r²SCAN gives LaWB4 (space group P6/mmm) a calculated electronic band gap of 0.00 eV. r2SCAN+rVV10 gives TiSeO4 (space group Pna21) a calculated electronic band gap of 2.92 eV. HSE gives α-nitrogen trifluoride a calculated electronic band gap of 9.12 eV. HSE predicts that ZnAl4P4S (space group P3m1) has a calculated electronic band gap of 1.70 eV. HSE predicts that Li2LuYFe2H12 (space group P-4m2) has a calculated electronic band gap of 4.09 eV. GGA-PBEsol predicts that Ti4Ir3 (space group C2/m) has a calculated electronic band gap of 0.00 eV. PBE0 gives LuZn2Hf2F15 (space group P2/c) a calculated electronic band gap of 9.18 eV. r2SCAN+U gives ErZrRu2 (space group Fm-3m) (remark: 4f levels left out) a calculated electronic band gap of 0.00 eV. HSE predicts that Ga4Te5 (space group R32) has a calculated electronic band gap of 0.97 eV. HSE predicts that K2TlSb (space group Fm-3m) has a calculated electronic band gap of 1.14 eV. HSEsol gives AuSi2AsP2 (space group Cmc21) a calculated electronic band gap of 1.26 eV. r2SCAN+rVV10 gives ordered Ga0.5Al0.5Sb (space group I-42d) a calculated electronic band gap of 1.09 eV.